Calculated properties

crystal & space group & system & functional & remark & result \\
\hline
(001) Mo1 Si6 Zr2 surface & No. 21 & 13.4 Å thick film & HSE06 & doubtful: it includes the strain energy of another functional's geometry & surface energy σ 1.8 J m⁻² \\
calcium thiosilicate & No. 70 & - & HSE06 & - & theoretical lowest direct band-gap energy E_dir 3.885 eV \\
SrB2C2 & I4/mcm & (101) surface, 8.9 Å film & PBEsol & - & theoretical bandgap 0.3 eV \\
Ba1 Sn1 Zn1 & No. 63 & - & optB88-vdW & - & DOS near EF (about ±0.4 eV) 0.324 states/eV per atom \\
(001) Cr1 W1 surface & No. 129 & 18.0 Å thick film & PBEsol & - & surface energy σ 4.1 J m⁻² \\
Mo2S3Te & Pmm2 & - & r²SCAN+rVV10 & - & lattice constant a 3.261 angstrom; lattice constant b 13.15 angstrom; lattice parameter c 5.620 angstrom \\
Cu2 Ge1 O4 & No. 70 & - & PBEsol+DMFT & - & maximum long-time d-shell magnetic moment in the paramagnetic phase 0.857 Bohr magnetons; largest instantaneous d-electron local moment 0.940 Bohr magnetons \\
HfTiSSe3 & C2/m & - & r²SCAN+D3(BJ) & - & volume per atom 23 Å3/atom \\
(10-10) cesium manganese tribromide surface & No. 194 & 19.6 Å thick film & HSE06 & not the ground state & electron affinity (EA) 1.9 eV \\
ordered GaSe0.5S0.5 & - & neutral Ga vacancy defect (next to 1 Ga, 2 S and 1 Se) in a sheet, 32-site supercell & r2SCAN & - & out-of-plane distance between the outermost atoms 5.027 angstrom; mean outward NN displacement Δr around the defect -0.282 angstrom; maximum atomic displacement in the host lattice 1.365 angstrom \\
Fe3Ni3Pt8In2 & Fmm2 & - & r2SCAN & - & volume per atom 14 Å3/atom \\
Ge3Si2C & I-4m2 & (100) surface, 5.5 Å film, hydrogen-capped & r2SCAN & - & electron affinity (EA) 3.6 eV \\
Bi2 Sb1 Sr4 & No. 122 & - & HSE06 & - & DOS near EF (about ±0.4 eV) 0.617 states/eV per atom \\
Au2 Ti1 Zn2 & No. 63 & - & vdW-DF-cx & - & DOS near EF (about ±0.2 eV) 0.410 states/eV per atom \\
(110) Nb1 Ti1 surface & No. 123 & 7.2 Å thick film & r2SCAN & - & E_vac − EF 4.7 eV \\
ordered Hf0.25Zr0.75Se1.5Te0.5 & No. 156 & - & HSE06+D3(BJ) & - & DOS near EF (about ±0.4 eV) 0.124 states/eV per atom \\
Hf1 Ir9 Nb2 & No. 164 & - & HSE06 & - & DOS near EF (about ±0.4 eV) 0.282 states/eV per atom; VRH shear modulus G 225.4 GPa; Young's modulus E in the Hill approximation 554.1 GPa; enthalpy of mixing ΔH_mix from the Pm-3m end members NbIr3 and HfIr3 -20.45 meV per atom; ν (Hill average) 0.229; longitudinal sound speed in the polycrystalline material 5.721 km/s \\
Ge13 Sn1 & No. 1 & neutral Sn self-interstitial, 28-site supercell & N12 & doubtful: a label or description may not fit the structure that was computed & DOS near EF (about ±0.4 eV) 0.164 states/eV per atom \\
(100) Ga1 N1 Sr1 surface & No. 129 & 3.8 Å thick film & HSEsol & - & theoretical bandgap 1.3 eV \\
Au2 Cu1 Ni3 Sn2 & No. 6 & neutral Cu on the Ni site (site 3 of 3), 32-site supercell & optB88-vdW & - & DOS near EF (about ±0.4 eV) 0.541 states/eV per atom \\
LaIr2Al3 & P6/mmm & neutral Al-on-Ir antisite, 36-atom cell, from the pure elements & PET-OMat-S (machine-learned potential) & - & E_form 1.1 eV \\
Nb1 Ni2 Rh1 & No. 123 & - & HSE06 & - & volume per atom 13 Å3/atom \\
Cu2 Ni3 Ti1 & No. 44 & - & EAM (force field) & - & highest zone-center phonon frequency of the computed cell 422.7 1/cm; enthalpy of mixing ΔH_mix from the F-43m end members TiCu5 and TiNi5 30.45 meV per atom \\
(11-20) Ba1 F6 Re1 surface & No. 166 & 11.2 Å thick film & r²SCAN+rVV10 & - & surface energy σ 0.4 J m⁻² \\